the aqueous cleavage of the Si-O bond of SiF3-OAl(OH)3⁻ (a cluster model of a silicate of Al) by water (helped by H3PO4) (with 3 extra explicit water molecules and 1 M etchant, via an associative route) was studied in ωB97M-V/SMD//B3LYP-D4 (remark: this method missed its lab check; the vibrations don't confirm a saddle; includes the metal's uptake of water; the metal may hold too few waters; forms with a further bridge, which can be much lower, were left out), where its free energy of TS5 (Si-O bond breaking) at 25 °C with respect to the separated reactants equals 32.4 kJ/mol.